Simulation summary

formula & symmetry & case & theory & remark & result \\
\hline
RbIF$_2$ & P6$_3$/mmc & - & HSE & doubtful: two programs disagree under PBEsol & cell length c 12.76 Å \\
LiCaAs & P4/nmm & - & GGA-PBEsol & without LO-TO splitting & highest phonon wavenumber at q = 0 (without LO–TO splitting) 357 cm^-1 \\
LaSb2O4I & P4/mmm & - & MACE-MPA-0 (machine-learned potential) & - & bulk elastic modulus 76 GPa \\
RbBrF$_2$ & R-3m & (0001) in-plane biaxial strain of -2.25%, no out-of-plane cell relaxation & SevenNet-l3i5 (machine-learned potential) & doubtful: it relaxed to a cell whose proportions differ from the given one's by over 8% & strain energy 3.469 meV per atom; mean in-plane stress (negative in compression) -0.983 GPa \\